Simulation summary

DFT (r2SCAN) run on CuSrBaO3 (space group Pmmm), 1/1 superlattice finished: mean atomic volume = 16 Å³/atom
DFT (r2SCAN) run on TlHfSc2 (space group P4/mmm) finished: near-Fermi-level density of states (DOS, window half-width ≈ 0.4 eV) = 0.956 states/eV per atom